Simulation summary

When the Cs$_{2}$Rb$_{3}$KTa$_{2}$O$_{8}$(01-1) surface (P1) is calculated with r²SCAN (remark: perhaps lowered by a distortion), the surface energy is 0.30 J/m2.
When the NaBC(0001) surface (P6$_{3}$/mmc) is calculated with r²SCAN, the surface energy is 0.86 J/m2.
We ran r²SCAN on the (110) surface of Mg3Rh4Al (I41/amd) and found that its surface energy is 1.85 J/m2.
We ran r2SCAN+rVV10 on the Na$_{2}$LuO$_{2}$(0001) surface (P-3m1) and found that its surface energy is 0.46 J/m2.
We ran r2SCAN+rVV10 on the NdBN$_{2}$(10-1) surface (P2$_{1}$) and found that its surface energy is 1.64 J/m2.
We ran r²SCAN on the Sr$_{2}$In$_{3}$GaAs$_{4}$(01-11) surface (P3m1) (remark: may be polar) and found that its surface energy is 0.73 J/m2.
We ran r²SCAN on the Li$_{10}$Au$_{3}$Zn$_{4}$GaAl$_{2}$As$_{10}$(151) surface (C222) (remark: may be polar) and found that its surface energy is 0.52 J/m2.
When the (213) surface of AgCuMgGeTe4 (I-4) is calculated with r2SCAN+rVV10 (remark: may be polar), the surface energy is 0.53 J/m2.
When the (11-26) surface of (S$_{6}$)(As$_{4}$O$_{6}$) (R-3m) is calculated with r2SCAN+rVV10, the surface energy is 0.16 J/m2.
When the (0001) surface of BS (P63/mmc) is calculated with r2SCAN+rVV10, the surface energy is 0.15 J/m2.
We ran r2SCAN+U on the LiCuO$_{2}$(10-1) surface (C2/m) and found that its surface energy is 0.31 J/m2.
When the TbScSe$_{2}$(01-18) surface (R-3m) is calculated with r²SCAN, the surface energy is 0.57 J/m2.
When the (101) surface of Cs2PdI2Cl4 (I4/mmm) is calculated with r2SCAN+rVV10 (remark: may be polar), the surface energy is 0.30 J/m2.
When the K$_{2}$SnCl$_{2}$F$_{2}$(201) surface (Pnma) is calculated with r2SCAN+rVV10, the surface energy is 0.23 J/m2.
When the LiAlSiTe$_{4}$(10-1) surface (Pm) is calculated with r²SCAN (remark: may be polar), the surface energy is 0.30 J/m2.
We ran r²SCAN on the Li$_{2}$Ni$_{19}$Si$_{6}$O$_{32}$(001) surface (C2/m) and found that its surface energy is 1.84 J/m2.
We ran r2SCAN+rVV10 on the Rb$_{2}$SnTe$_{4}$(11-2) surface (P2$_{1}$/c) (remark: perhaps lowered by a distortion) and found that its surface energy is 0.23 J/m2.
We ran r²SCAN on the Lu$_{2}$SnS$_{5}$(010) surface (Imm2) and found that its surface energy is 0.12 J/m2.
When the CoCu$_{2}$Ga$_{2}$(112) surface (I4/mmm) is calculated with r²SCAN, the surface energy is 1.44 J/m2.
When the CsRbCd$_{3}$Te$_{4}$(100) surface (Ima2) is calculated with r2SCAN+rVV10 (remark: may be polar), the surface energy is 0.68 J/m2.
We ran r²SCAN on the (101) surface of MgSb2Se2S2 (Pnma) and found that its surface energy is 0.18 J/m2.
We ran r²SCAN on the ThSn$_{4}$(001) surface (P4/mmm) and found that its surface energy is 0.39 J/m2.
When the WMoSe$_{2}$S$_{2}$(100) surface (Pmc2$_{1}$) is calculated with r2SCAN+rVV10, the surface energy is 1.53 J/m2.
We ran r²SCAN on the MnB$_{4}$(100) surface (P4$_{2}$/nmc) (remark: perhaps lowered by a distortion) and found that its surface energy is 0.92 J/m2.
When the Y$_{2}$CSe(10-14) surface (R-3m) is calculated with r²SCAN, the surface energy is 0.79 J/m2.
We ran r2SCAN+rVV10 on the (20-21) surface of Ba2PtIn2As3 (P-6m2) and found that its surface energy is 0.85 J/m2.
When the Sc$_{2}$MgAl$_{5}$(113) surface (P4/mmm) is calculated with r2SCAN+rVV10, the surface energy is 1.64 J/m2.
When the (101) surface of (NO)F·4HF (Cc) is calculated with r2SCAN+rVV10, the surface energy is 0.23 J/m2.
We ran r2SCAN+rVV10 on the Ga$_{3}$N$_{2}$O$_{2}$F$_{11}$(110) surface (C2/m) and found that its surface energy is 0.35 J/m2.
We ran r2SCAN+rVV10 on the Ta$_{2}$W$_{3}$Si$_{10}$(001) surface (I4/mmm) and found that its surface energy is 2.77 J/m2.
We ran r²SCAN on the FePtSb$_{5}$As(001) surface (C2/m) (no spin) and found that its surface energy is 0.89 J/m2.
We ran r²SCAN on the ZnSb$_{2}$(11-2) surface (C2/c) and found that its surface energy is 0.47 J/m2.